DFT results

Ca3Si2As4 (P21/c) by r²SCAN → silicon 3p occupation number per atom 2.5, arsenic 4s occupation number per atom 1.7, mean energy of the filled arsenic 4s states measured from the valence band edge -10.28 eV, arsenic 4p occupation number per atom 4.4, mean energy of the filled arsenic 4p states measured from the valence band edge -2.11 eV
Rh5HfY2B2 (P4/mbm) by r²SCAN → yttrium 4d occupation number per atom 2.0, DOS-weighted average of E − EF over occupied Y 4d states -3.18 eV, hafnium 5d occupation number per atom 2.8, DOS-weighted average of E − EF over occupied Hf 5d states -2.88 eV, rhodium 4d occupation number per atom 8.2, DOS-weighted average of E − EF over occupied Rh 4d states -3.21 eV